Simulation summary

r2SCAN+rVV10 gives 1T-TiSe<sub>2</sub> in P-3m1 (under uniaxial strain of +1.5% in the [11-20] direction) a density of states within about 0.2 eV of the Fermi energy of 0.226 states/eV per atom and an average electron speed at the Fermi level of 3.132 10⁵ m/s.